Computed values

r2SCAN ΔSCF on r2SCAN+rVV10 geometries gives a Cl atom (in Cl3Si; bonded to Si) of the adsorbed product of the step SiCl3* → SiCl2* + Cl* (earlier: Si2Cl6 dissociates at its bond to SiCl3; SiCl3 = trichlorosilyl) on bare (-111) surface of monoclinic ZrO2 (surface concentration Γ = 0.75 nm⁻²) (remark: not checked against measurements; the product may have lower forms) a core-level Cl 2p3/2 binding-energy shift (relative to Cl bonded to Si in gaseous Si2Cl6) of -2.63 eV, an initial-state part of the Cl 2p3/2 shift (relative to Cl bonded to Si in gaseous Si2Cl6) of -1.45 eV and a final-state (screening) part of the Cl 2p3/2 shift (relative to Cl bonded to Si in gaseous Si2Cl6) of -1.18 eV.
transition-state theory with Eckart tunneling on PW6B95-D3(BJ)//ωB97X-D3(BJ) predicts that the exchange reaction GaHF2(g) + SiH4(g) → GaH2F(g) + SiH3F(g) (remark: not checked against measurements) has a log10 of the rate constant in cm³ molecule⁻¹ s⁻¹ (100 °C, high-pressure limit) of -16.0, a log10 of the rate constant in cm³ molecule⁻¹ s⁻¹ (200 °C, high-pressure limit) of -15.3, a log10 of the rate constant in cm³ molecule⁻¹ s⁻¹ (300 °C, high-pressure limit) of -14.9 and a log10 of the rate constant in cm³ molecule⁻¹ s⁻¹ (400 °C, high-pressure limit) of -14.5.
DFT-r2SCAN predicts that the 10 O atoms (those within 4 Å of the defect) at an O vacancy (charge +2; the missing O was bonded to 1 In and 2 Zn; nearest metals Zn at 2.1 Å, Zn at 2.1 Å, In at 2.5 Å, In at 3.4 Å and Zn at 3.5 Å) in amorphous indium zinc oxide with an atomic In:Zn ratio of 1:1 (remark: not checked against measurements; a learned potential made the glass; without the cell's charged background, about 0.2 eV higher per unit of positive charge) has a mean initial-state O 1s binding-energy shift (relative to the same atoms without the defect) of 0.22 eV.
DFT-r2SCAN gives Pt2Si (I4/mmm, no. 139) (sheared along [100] on (010), cell otherwise free to relax) a strain normal to the plane (at 1.4% shear strain) of 0.1 %, a strain normal to the plane (at 2.4% shear strain) of 0.2 %, a strain normal to the plane (at 3% shear strain) of 0.2 %, a strain normal to the plane (at 3.5% shear strain) of 0.3 % and a strain normal to the plane (at 3.9% shear strain) of 0.4 %.
DFT-r2SCAN gives Ni on Ti's site in anatase TiO2 (I41/amd) (charge 0) (remark: such values missed their lab check; metastable, as the same atoms form a lower defect) an initial-state O 1s binding-energy shift from the perfect crystal (mean over 4 atoms 1.9 Å from the defect's centre, the lower in value of 2 sorts there) of 0.29 eV, an initial-state O 1s binding-energy shift from the perfect crystal (mean over 2 atoms 1.9 Å from the defect's centre, the higher in value of 2 sorts there) of 0.43 eV, an initial-state O 1s binding-energy shift from the perfect crystal (one atom 3.9 Å from the defect's centre) of -0.02 eV and an initial-state O 1s binding-energy shift from the perfect crystal (mean over 2 atoms 4.2 Å from the defect's centre) of 0.08 eV.
DFT-r2SCAN predicts that the Zn_Ga–B_Ga pair in wurtzite GaN (energetically preferred configuration in each charge state) (remark: not checked against measurements) has a relaxation volume (charge 0) of -5.4 Å³, a slope of the formation energy with tensile biaxial strain in the (001) plane (charge 0) of 57 meV/%, a slope of the formation energy with tensile strain under uniaxial stress along [100] (charge 0, minimum over orientations) of 0 meV/% and a slope of the formation energy with tensile strain under uniaxial stress along [100] (charge 0, maximum over orientations) of 52 meV/%.
ωB97M-V//r2SCAN+rVV10 predicts that the ligand transfer F* + GaCl3 → Cl* + GaFCl2, which hands Cl to a top Al atom (originally bonded to 4 F and 2 O) on amorphous-state AlOF (1.39 nm² supercell) (remark: not checked against measurements; one site of one small amorphous model; the starting site has a lower form) has an adsorption energy before reaction (negative if bound) of -1.49 eV and a reaction energy (from the separated reactants to the separated products) of 0.65 eV.
DFT-r2SCAN predicts that an O vacancy near the o-HfO2(100)/a-Al2O3 interface (1.3 Å deep in the a-Al2O3 layer measured from interface 1, bonded to 3 Al) (remark: one site in one model; includes a wider rearrangement of the stack; not converged with the cell's size; a lower structure may be missing; the same calculation in HSE06 missed its lab check) has a transition level above valence band of orthorhombic HfO2 (+2/0) of 3.12 eV.
ωB97M-V/C-PCM//B3LYP-D4 predicts that the reaction in water in which HF, acting with H3PO4, cleaves the Si–O bond of a Si(OSiH3)3-OH cluster used to model SiO2 (1 M pre-complexed etchant, +3 explicit H2O, associative route) (remark: this method missed its lab check) has a Gibbs energy of the first intermediate relative to the separated reactants (adduct, 25 °C) of 43.3 kJ/mol.
rev-vdW-DF2 gives the band of the O-H stretch of OH bonded to Ga (one mode per cell) at the reacting site before the step O-SiH2(NEt2)* + H2O → O-SiH2(OH)* + HNEt2 (earlier: SiH2(NEt2)2 binds at O-H and loses NEt2 as HNEt2) on amorphous InGaZnO4 with 6.9 OH per nm² (1.2 nm² cell) (remark: one small patch, and a learned potential made the glass) a mean length of the stretching bonds of 0.974 Å.
DFT-HSE06 predicts that Pt on Si's site with added H near the interface of Si4O5N2 on Si(001) (3.4 Å into the Si from interface 1) (remark: one site in one model; not checked against measurements) has a binding energy (positive if bound) relative to interstitial H 5.5 Å into the Si (Fermi level at the VBM of Si) of 0.92 eV, a binding energy (positive if bound) relative to interstitial H 5.5 Å into the Si (Fermi level at mid-gap of Si) of 1.28 eV and a binding energy (positive if bound) relative to interstitial H 5.5 Å into the Si (Fermi level at the CBM of Si) of 1.51 eV.
HSE06 on r2SCAN geometries predicts that interstitial Mg at the perfect 60° dislocation in Si (Fd-3m) (Burgers vector 1/2⟨110⟩, line along ⟨110⟩, glide plane (111), core structure: glide set, with a 5/7 ring and its core atoms paired along the line, one defect per 15.4 Å of line) (remark: the same calculation in r2SCAN missed its lab check) has a binding energy to the dislocation (positive if they attract, Fermi level at mid-gap, charge 0 at the core and +2 in the bulk) of 1.34 eV, a binding energy to the dislocation (positive if they attract, charge +2) of 1.03 eV and a binding energy to the dislocation (positive if they attract, charge +1) of 1.57 eV.
rev-vdW-DF2 with HSE06 band edges predicts that a vanadium-on-Sc substitution in ScAl7N8 (Cm, no. 8) (ordered compound, μ_i set to the pure elements) (remark: not checked against measurements) has a formation energy with Fermi level in mid gap of 1.87 eV and a most stable charge with Fermi level in mid gap of 1 e.
HSE06 on r2SCAN geometries gives cleavage along the (100) plane of BeTe (F-43m, no. 216) (stepped cut, 5.66 × 5.66 Å cell) (remark: not checked against measurements; the clean faces are a reconstruction, which may need heat to form; may depend on the slab's thickness) a relaxed work of separation (both faces together, for the lowest structure found in r2SCAN) of 1.509 J/m².
DFT-HSE06 predicts that an In vacancy near the interface of Al2O3 on In0.5Ga0.5As(110) (7.0 Å into the In0.5Ga0.5As from interface 2, the lower (110) face of In0.5Ga0.5As against Al2O3, at a site bonded to 4 As) (remark: one site in one model; one charge is only metastable; the defect moves or rebonds away from this site; this method missed its lab check; includes rebonding) has a mass-weighted displacement ΔQ between the charge states (+1/0) of 28.2 amu^½ Å.
a mean-field microkinetic model on optB88-vdW//rev-vdW-DF2 (worse than guessing on published processes) gives thermal ABC-type ALD of Ti5Si3 (A = TiCl4, B = SiHCl3, C = H2) on Si/Ti-terminated Ti5Si3(0001) (doses: 10 Pa for 2 s then 100 Pa for 10 s then 100 Pa for 10 s, with 5 s purges) (remark: this model missed its lab check; some by-products' volatility is assumed; etching, with solid TiCl3 favoured; that may be false, as this functional puts deposition too far uphill) a net Si growth per cycle (200 °C) of -0.45 atoms/nm² and a net Ti growth per cycle (200 °C) of -0.75 atoms/nm².
DFT-r2SCAN gives an O atom (bonded to 1 In and 3 Zn; 2.72 Å from the defect) at an O vacancy holding one H (charge +1; as H on metal; the missing O was bonded to 1 In and 3 Zn; nearest metals Zn at 1.7 Å, In at 1.9 Å, Zn at 2.2 Å, Zn at 2.7 Å and In at 3.3 Å) in amorphous indium zinc oxide with an atomic In:Zn ratio of 1:2 (remark: not checked against measurements; a learned potential made the glass; without the cell's charged background, about 0.2 eV higher per unit of positive charge; with the core hole its sign may differ) an initial-state O 1s binding-energy shift (relative to its element's mean in the defect-free film) of 0.28 eV and an initial-state O 1s binding-energy shift (relative to the same atom without the defect) of 0.33 eV.
DFT-r2SCAN gives cleavage along a (111) plane doped with Rh at Ir sites in Ir (Fm-3m, no. 225) (Γ_Rh = 3.91 nm⁻² (1 per 4 primitive 2D cells), cell charge q = 0, cleaved between atomic planes spaced by 2.22 Å) (remark: not checked against measurements) a relaxed work of separation (both faces together) of 5.02 J/m².
rev-vdW-DF2 gives the transition state for diffusion of C into the Al-terminated Al3Ti(110) surface (1.4 C atoms/nm², between its most stable site on the surface and that up to 2.15 Å deep) a height of C above the clean surface's top atoms of -0.67 Å, a distance from C to the nearest Al of 1.94 Å, a distance from C to the nearest Ti of 1.98 Å and a Bader charge of C of -2.62 e.
DFT-HSE06 gives a B_Si center in 4H-SiC (hexagonal Si site, spin moment 1 μB in charge state 0 and 0 μB in charge state -1) (remark: from an extrapolated curve; such values missed their lab check) a relaxation energy (charge 0, from the geometry of charge -1) of 0.59 eV and a Huang Rhys factor (charge 0, from the geometry of charge -1) of 13.
r2SCAN+rVV10 gives a tetragonal BaTiO3(001) thin film (space group P4mm) with platinum (001) top and bottom electrodes shorted together (17-cation-plane film, BaO termination, fcc Pt strained to fit the film, abrupt single-domain, full Sr replacement of the outermost cations at the top interface, P away from the top interface, planes counted from the top interface, which P points away from) (remark: not checked against measurements) a density of states at the Fermi level in cation plane 7 of 9.2e-07 per eV per cation, a density of states at the Fermi level in cation plane 8 of 9.9e-06 per eV per cation, a density of states at the Fermi level in cation plane 9 of 6.7e-08 per eV per cation, a density of states at the Fermi level in cation plane 10 of 2.9e-06 per eV per cation, a density of states at the Fermi level in cation plane 11 of 4.5e-08 per eV per cation and a density of states at the Fermi level in cation plane 12 of 2.5e-05 per eV per cation.
DFT-r2SCAN gives cleavage along the (110) plane of BaZrO3 (Pm-3m, no. 221) (cubic perovskite, symmetric cleavage that splits one layer's atoms between the two halves, both faces O-terminated) (remark: this cut was chosen for its relaxed work, and a flat one may break fewer bonds) a rigid separation energy (at a rigid opening of 1.4 Å) of 3.146 J/m², a rigid separation energy (at a rigid opening of 1.9 Å) of 3.823 J/m², a rigid separation energy (at a rigid opening of 2.6 Å) of 4.289 J/m², a rigid separation energy (at a rigid opening of 3.6 Å) of 4.520 J/m² and a rigid separation energy (rigidly separated, far apart) of 4.616 J/m².
RPBE on rescaled r2SCAN geometries gives B trapped at a vacancy of Ti in Ti2AlN (P63/mmc) (B next to 4 Al and 5 Ti, one Al atom moved from its own site to a site of Ti, including the vacancy's formation, B taken from α-rhombohedral B, removed Ti referred to the pure element) (remark: not checked against measurements) a solution energy (without zero-point energy) of 4.05 eV.
r2SCAN on r2SCAN+rVV10 geometries predicts that an O atom (bonded to N of the surface) of reacted O2 (split into O (on N) and O (on Si)) on a-Si2N2O with 1.7 NH2/nm², 3.4 OH/nm² and 3.4 NH/nm² (surface concentration Γ = 0.85 nm⁻²) (remark: one small patch, and a learned potential made the glass; the surface is metastable, as it has a lower form; other products may be lower) has a Bader charge of O (ground state) of -0.34 e.
HSE06+D3(BJ)//r2SCAN+rVV10 gives a cluster of 6 Mg atoms on α-cristobalite SiO2(101) terminated by 2.4 OSi(CH3)3 and 2.4 OH groups per square nanometer (lowest-lying isomer found, unreacted with the support) (remark: the same calculation in r2SCAN+rVV10 missed its lab check; may include a change of the surface itself; an atom lies within the surface; includes a change of depth between the clusters; rests on an intact structure that is metastable against reacting with the surface) an energy to split into adsorbed clusters of 4 and 2 atoms of 0.68 eV.
RPBE on rescaled r2SCAN geometries gives interstitial N in V2AlC (P63/mmc) (under 1 bar each of NH3 and H2, if no compound forms) (remark: not checked against measurements) a log10 of the solubility in N atoms per host atom (100 °C) of -3.2.
DFT-r2SCAN predicts that the V_O–N_O pair in C-type Sc2O3 (charge +1, C1 symmetry, local vibrational mode: the only one, mainly a stretch of Sc-N) has a share of the mode's kinetic energy (on the defect's N) of 0.66, a share of the mode's kinetic energy (on a Sc 2.00 Å from the defect's N) of 0.06 and an angle of the motion from a ⟨100⟩ direction (for the defect's N) of 27 degrees.
HISS predicts that near-interface N_O in an a-HfO2/a-In2O3 stack (at a depth of 5.5 Å in amorphous In2O3 from interface 1) (remark: one site in one model; a metastable level in HSE06; the glass itself may hold the carrier; includes a wider rearrangement of the stack; an unsure charge correction; the same calculation in HSE06 missed its lab check) has a transition level above valence band of amorphous In2O3 (+7/+6) of 2.30 eV.
LAK on r2SCAN geometries predicts that an O atom (bonded to 3 In and 1 Zn; 2.81 Å from the defect) at interstitial H (charge -1; as H on metal; nearest metals In at 1.9 Å, In at 2.0 Å, Zn at 2.9 Å, In at 3.1 Å and In at 3.1 Å) in amorphous indium zinc oxide with an atomic In:Zn ratio of 2:1 (remark: such values missed their lab check; a learned potential made the glass; usually not the lowest form at this charge) has a quadrupole coupling C_Q of ¹⁷O of -1.88 MHz.
DFT-r2SCAN gives the P_Te–Al_Zn pair in cubic ZnTe (charge state 0, C_3v symmetry) (remark: the defect has a further local mode, which wasn't calculated; further local modes may be missing) a bond length Al-P (at the defect, 64-site cell, one k-point) of 2.346 Å and a net spin moment of 0 μB.
r2SCAN+rVV10 gives the etch step (*Ge)GeH2Cl + H2O(g) → *GeH + GeH2Cl(OH)(g) (H2O breaking the last Ge-Ge back bond) on Ge(111) surface with each topmost Ge atom bonded to one H atom (cell area 1.25 nm²) (remark: its k-points omit Γ, so the gap may be too wide) a lowest unoccupied level of the slab (after the step, with any gaseous product gone, relative to vacuum) of -3.20 eV.
BEEF-vdW on rev-vdW-DF2 geometries gives an ordered monolayer of the phosphonic acid C11H23O3P (R-PO(OH)2 → RPO3H* + ½ H2, R = undec-10-enyl) on bare (110)-oriented tantalum surface (coverage 5.21 molecules nm⁻², 2 per surface cell) (remark: this kind of calculation missed its lab check; such changes were mostly too negative) a change in work function on coating of -2.27 eV.